* N on O's site in amorphous In-Ga-Zn oxide (In:Ga:Zn = 3:2:1), at an O site originally bonded to Ga at 2.00 Å, In at 2.15 Å, In at 2.17 Å, In at 2.23 Å: HSE06 (remark: a learned potential made the glass; not checked against measurements, and a related check on crystals missed; one site in one model) transition level above valence band (+1/-1) 1.41 eV
* cubic BN, vanadium incorporated on the B sublattice, lowest-energy structure taken separately for each charge: HSE06 (remark: not checked against measurements) transition level above valence band (+1/0) 1.92 eV, pressure coefficient of the transition level's height above the valence band (+1/0) 5 meV/GPa, pressure coefficient of the transition level's depth below the conduction band (+1/0) -1 meV/GPa
* wurtzite CdSe, Ga incorporated on the Cd sublattice (GaCd): DD-RSH-CAM + a hydrogenic model with r²SCAN's band mass (remark: spin-orbit coupling matters here, and is left out; this method missed its lab check) transition level above valence band (+1/0) 2.09 eV, transition level below conduction band (+1/0) 0.02 eV
* ordered Hf0.5Zr0.5O2 (Pc, No. 7), F-N pair (FO–NO), ordered alloy, lowest-energy configuration for each charge state: HSE06 (remark: its two charges lie on unlike sites or axes; not checked against measurements) transition level above valence band (+2/0) 1.76 eV, pressure coefficient of the transition level's height above the valence band (+2/0) -11 meV/GPa, pressure coefficient of the transition level's depth below the conduction band (+2/0) 22 meV/GPa
* ferroelectric LiNbO3 (R3c), interstitial Ni: HSE06 (remark: a lower state may be missing; less sure for a partly filled d or f shell; a charge may not be stable; the host's gap is unsure; this method missed its lab check) transition level above valence band (+4/+3) 1.55 eV, transition level below conduction band (+4/+3) 3.68 eV, transition level above valence band (+3/+2) 1.59 eV, transition level below conduction band (+3/+2) 3.64 eV, transition level above valence band (+2/+1) 4.40 eV, transition level below conduction band (+2/+1) 0.83 eV
* yttrium aluminum garnet (Y3Al5O12), Si incorporated on the O sublattice (SiO): DD-RSH-CAM (remark: an unsure finite-size correction; the host's gap may be too wide) transition level above valence band (+6/+4) 3.48 eV, transition level below conduction band (+6/+4) 4.61 eV
* 3C-SiC (F-43m), Ir on Si's site: G₀W₀@r²SCAN + r²SCAN relaxation energies (remark: spin-orbit coupling matters here, and is left out; less sure for a partly filled d or f shell; not converged with the cell's size; not checked against measurements) transition level above valence band (+1/0) 1.98 eV
* Cu substitutional at the S site of freestanding single-layer 2H-WS2: rev-vdW-DF2 (remark: such values missed their lab check) transition level above valence band (+1/0) 0.57 eV, transition level below conduction band (+1/0) 1.29 eV, transition level relative to the vacuum level (+1/0) -5.36 eV, transition level above valence band (0/-1) 1.66 eV, transition level below conduction band (0/-1) 0.20 eV, transition level relative to the vacuum level (0/-1) -4.27 eV
* HfO2 (Pca21, No. 29), As at an interstitial site (As_i): HSE06 (remark: a lower state may be missing; not converged with the cell's size; the host's gap may be too narrow; this method missed its lab check) transition level above valence band (+3/+1) 3.15 eV, transition level below conduction band (+3/+1) 2.92 eV
* cubic Y2O3, As incorporated on the O sublattice (AsO): G₀W₀@r²SCAN + r²SCAN relaxation energies (remark: the host's gap may be too narrow; not converged with the cell's size; not checked against measurements) transition level above valence band (+1/-1) 3.73 eV
* N_O defect in a-In-Ga-Zn-O with a cation ratio of In:Ga:Zn = 1:4:1, at an O site with original bond lengths of 1.85, 1.90 and 2.13 Å (Ga–O) and 2.20 Å (Zn–O): HSE06 (remark: a learned potential made the glass; not checked against measurements, and a related check on crystals missed; one site in one model; includes a lasting rearrangement of the glass) transition level above valence band (+1/-1) 2.02 eV
* O_i defect in amorphous In-Ga-Zn oxide, cation ratio In:Ga:Zn = 2:3:1, at a site where it relaxes in charge state 0 to a peroxide ion, with O–Ga bonds of 1.93 and 1.96 Å on one O and 2.00 and 2.07 Å on the other: HSE06 (remark: a learned potential made the glass; not checked against measurements, and a related check on crystals missed; one site in one model; includes a lasting rearrangement of the glass) transition level above valence band (0/-2) 1.82 eV
* α-Al2O3 (R-3c, No. 167), Cd incorporated on the Al sublattice (CdAl), M_tot = 1 μ_B at q = 0, M_tot = 0 μ_B at q = -1: DD-r²SCAN transition level above valence band (0/-1) 2.12 eV, transition level below conduction band (0/-1) 8.03 eV
* diamond cubic Si (Fd-3m), Au on Si's site next to C on Si's site, net spin 0 μB at charge +1 and 1 μB at charge 0: r2SCAN (remark: this method missed its lab check) transition level above valence band (+1/0) 0.11 eV, transition level below conduction band (+1/0) 0.66 eV
* cassiterite (SnO2), F-vacancy pair (FO–VO), lowest-energy structure taken separately for each charge: DD-r²SCAN (remark: the pair may not be bound; its two charges lie on unlike sites or axes; not checked against measurements) transition level above valence band (+3/+1) 2.56 eV, pressure coefficient of the transition level's height above the valence band (+3/+1) 0 meV/GPa, pressure coefficient of the transition level's depth below the conduction band (+3/+1) 53 meV/GPa
* rhombohedral Sb2Te3 (R-3m), Mg on Sb's site: r²SCAN+rVV10 with HSE06 band edges + a hydrogenic model with r²SCAN's band mass (remark: an unsure finite-size correction; spin-orbit coupling matters here, and is left out; this method missed its lab check) transition level above valence band (0/-1) 0.00 eV, transition level below conduction band (0/-1) 0.43 eV
* zinc-blende Ge0.5Si0.5, Br incorporated on the Ge sublattice (BrGe): DD-RSH-CAM (remark: a lower state may be missing; not converged with the cell's size; a charge may not be stable) transition level above valence band (0/-1) 0.91 eV, transition level below conduction band (0/-1) 0.10 eV
* AlN, N antisite on the Al site (NAl), total magnetization (μB): 1 for q = +3, 0 for q = +2, metastable minimum for q = +2: r2SCAN (remark: one charge would lose its carrier to a band; this method missed its lab check) transition level above valence band (+3/+2) -0.39 eV, transition level below conduction band (+3/+2) 5.29 eV
* inverse spinel Zn2SnO4 (P4122, No. 91), K at an interstitial site (K_i): HSE06 + a hydrogenic model with r²SCAN's band mass (remark: a lower state may be missing; the host's gap may be too narrow; this method missed its lab check) transition level above valence band (+1/0) 3.30 eV, transition level below conduction band (+1/0) 0.03 eV
* polar orthorhombic ZrO2, Au incorporated on the Zr sublattice (AuZr): HSE06 (remark: spin-orbit coupling matters here, and is left out; less sure for a partly filled d or f shell; the host's gap may be too narrow) transition level above valence band (-1/-2) 2.93 eV, transition level below conduction band (-1/-2) 2.60 eV, transition level above valence band (-2/-3) 3.29 eV, transition level below conduction band (-2/-3) 2.24 eV
* substrate-free 1L 1T-PtSe2 containing an intralayer Ti interstitial: r²SCAN+rVV10 (remark: such values missed their lab check) transition level above valence band (+2/+1) -0.61 eV, transition level below conduction band (+2/+1) 2.19 eV, transition level relative to the vacuum level (+2/+1) -6.56 eV, transition level above valence band (+1/0) 0.31 eV, transition level below conduction band (+1/0) 1.26 eV, transition level relative to the vacuum level (+1/0) -5.64 eV
* quartz (SiO2) (P3221, No. 154), P incorporated on the Si sublattice (PSi): r²SCAN with HSE06 band edges (remark: the host's gap may be too narrow; this method missed its lab check) transition level above valence band (+1/-1) 5.92 eV, transition level below conduction band (+1/-1) 1.87 eV
* β-Si3N4 (P63/m, No. 176), Ir incorporated on the Si sublattice (IrSi): r²SCAN with HSE06 band edges (remark: spin-orbit coupling matters here, and is left out; less sure for a partly filled d or f shell; an unsure finite-size correction; the carriers may be the host's own; a charge may not be stable; the host's gap may be too narrow) transition level above valence band (-4/-5) 5.34 eV, transition level below conduction band (-4/-5) 0.43 eV
* C (Fd-3m), Gd on C's site: r²SCAN with HSE06 band edges (remark: not converged with the cell's size; the host's gap may be too narrow; this method missed its lab check; 4f levels left out) transition level above valence band (+1/0) 1.41 eV, transition level below conduction band (+1/0) 3.89 eV, transition level above valence band (0/-1) 2.48 eV, transition level below conduction band (0/-1) 2.82 eV